Calculated properties

GGA-PBE run on PdTe₂(10-10) surface (P-3m1), 14.2 Å film finished: work function Φ = 4.78 eV
GGA-PBEsol run on CoTa₂O₆(001) surface (P4₂/mnm), 9.0 Å film finished: work function Φ = 5.42 eV
rev-vdW-DF2 run on 2H-VS₂, 2D sheet, 2 layers finished: work function Φ = 6.19 eV
vdW-DF2 run on WP2 (C2/m), (100) surface, 14.8 Å film finished: work function Φ = 4.64 eV
r2SCAN+rVV10 run on TaWC(11-20) surface (P3m1), 7.7 Å film finished: work function Φ = 4.02 eV
r2SCAN+SOC run on MoAg(010) surface (P2₁/m), 10.2 Å film finished: work function Φ = 4.49 eV
GGA-PBE run on Ti₃Cr₃S(010) surface (Cm), 7.6 Å film (remark: doubtful) finished: work function Φ = 2.82 eV
GGA-PBE run on Ni₂Cu₃(110) surface (I4/mmm), 5.3 Å film finished: work function Φ = 4.70 eV